* KCaCd₂F₈ (space group Pmmm, #47): r2SCAN shifted to the HSE06 gap refractive index at 589 nm (along a) 1.51, refractive index at 589 nm (along b) 1.61, refractive index at 589 nm (along c) 1.49
* La₁₀Ga₅Br₄ (space group I4/mcm, #140): r2SCAN+rVV10 mean Bader basin volume (La) 26.6 Å³, mean Bader basin volume (Ga) 31.1 Å³, mean Bader basin volume (Br) 30.3 Å³
* Zn₂Si₂As₃P (space group C2, #5): r2SCAN meta-GGA elastic constant (C44) 64.2 GPa, elastic constant (C55) 45.4 GPa, elastic constant (C66) 67.0 GPa, elastic constant (C15) -16.2 GPa, elastic constant (C25) 2.1 GPa, elastic constant (C35) 14.5 GPa
* Ca₃Au₅ (space group P6̄2m, #189): r2SCAN meta-GGA unscreened plasma energy of free electrons 4.97 eV, least unscreened plasma energy over polarisations 4.81 eV, lowest plasmon 9.94 eV, plasmonic quality −ε1/ε2 at 633 nm 0.81, sunlight absorbed by an opaque piece 37 %, daylight through a 10 nm film 38 %
* Zr₂FeRh (space group P4/mmm, #123): r2SCAN meta-GGA absorption of a small sphere in water (400 to 700 nm) 15 μm²/μm³, absorption of a small sphere in water (700 to 1350 nm) 4.3 μm²/μm³
* Y₃Ag₃Zn₂ (space group P6̄2m, #189): r2SCAN meta-GGA colour CIELAB (L*) 80, colour CIELAB (a*) -4, colour CIELAB (b*) -3, colour CIELAB (C*) 5
* Hf4Fe2In3Sn2 (space group P2/m): r2SCAN meta-GGA volume 20.1 Å³/atom
* NaTl-type NaIn: r2SCAN meta-GGA nearest neighbours (Na–In) 3.17 Å, nearest neighbours (Na–Na) 3.17 Å
* YZr₃Ru₄ (space group R3̄m, #166): r2SCAN meta-GGA resistivity times mean free path along worst axis 16.5 ×10⁻¹⁶ Ω m²
* Tl₃Tb₂ErSe₆ (space group C2/m, #12): r2SCAN+rVV10 electrons per atom (filled shells, Tl 6s) 1.9, band centre from the valence band top (filled shells, Tl 6s) -5.00 eV, electrons per atom (filled shells, Tl 6p) 0.9, electrons per atom (filled shells, Tb 5d) 1.8, electrons per atom (filled shells, Er 5d) 1.8, electrons per atom (filled shells, Se 4p) 4.6
* LaNi4Ga (space group Cmmm): r2SCAN meta-GGA volume 14.6 Å³/atom
* Hf2ZrAgN (space group P4/mmm): r2SCAN meta-GGA states at the Fermi level per eV per atom of its element (Hf 5d) 0.62, states at the Fermi level per eV per atom of its element (Zr 4d) 0.68, states at the Fermi level per eV per atom of its element (Ag 4d) 0.10, states at the Fermi level per eV per atom of its element (N 2p) 0.046
* BaBS₃ (space group P1, #1): r2SCAN+rVV10 elastic constant (C44) 11.2 GPa, elastic constant (C55) 14.7 GPa, elastic constant (C66) 17.5 GPa, elastic constant (C14) 2.6 GPa, elastic constant (C15) -6.5 GPa, elastic constant (C16) 0.4 GPa
* C₁₄H₁₀O₁₀ (space group P1̄, #2): r2SCAN+rVV10 electrons per atom (filled shells, C 2p) 2.3, band centre from the valence band top (filled shells, C 2p) -5.79 eV, electrons per atom (filled shells, H 1s) 0.4, band centre from the valence band top (filled shells, H 1s) -7.75 eV, electrons per atom (filled shells, O 2p) 4.5, band centre from the valence band top (filled shells, O 2p) -5.22 eV
* Cs2PaSe3 (space group Cmcm): r2SCAN+rVV10 hole mass (along c) 11 m_e
* Ba₂SrAl₂Sn₂ (space group Immm, #71): r2SCAN meta-GGA plasma frequency 2.06 eV, rms Fermi velocity 4.30 ×10⁵ m/s, resistivity times mean free path 51.2 ×10⁻¹⁶ Ω m², lowest plasma frequency 0.74 eV, highest plasma frequency 2.78 eV, resistivity times mean free path along best axis 28.4 ×10⁻¹⁶ Ω m²
* Ba₆Te₅Se (space group C2/m, #12): r2SCAN+rVV10 electrons per atom (filled shells, Se 4p) 5.5, band centre from the valence band top (filled shells, Se 4p) -1.19 eV
* Tl₃Mg₂MnCl₉ (space group P3̄m1, #164): r2SCAN+U+rVV10 electron density of states mass 0.89 m_e, effective density of conduction states at 300 K 2.1e+19 per cm³, distance to the next conduction band of its spin 0.31 eV, hole mass 2.3 m_e, hole density of states mass 3.8 m_e, effective density of valence states at 300 K 1.9e+20 per cm³
* GaI₃ (space group P2₁/c, #14): HSE06 hybrid DFT computed least direct gap 3.10 eV, computed band gap with spin-orbit coupling 2.80 eV, computed least direct gap with spin-orbit coupling 2.80 eV
* Y₂ZnGa₅ (space group I4mm, #107): r2SCAN meta-GGA permittivity at 633 nm (ε1) -17, permittivity at 633 nm (ε2) 39
* Sc3VO (space group P4/mmm): r2SCAN meta-GGA volume 17.6 Å³/atom
* Fr₄NpF₁₀ (space group I4/m, #87): r2SCAN meta-GGA magnetic moment 0.07 μB/atom
* Ti₆RuZn₅ (space group Cmmm, #65): r2SCAN meta-GGA electrons per atom (filled shells, Ti 3d) 3.1, band centre from the Fermi level (filled shells, Ti 3d) -1.67 eV, electrons per atom (filled shells, Ru 4d) 7.4, band centre from the Fermi level (filled shells, Ru 4d) -3.01 eV, electrons per atom (filled shells, Zn 3d) 9.9, band centre from the Fermi level (filled shells, Zn 3d) -7.43 eV
* Ca8Pd3Pt2 (space group Cmmm): r2SCAN meta-GGA width of hyperbolic range 0.00 eV, mean interband ε2 from 800 to 2500 nm 33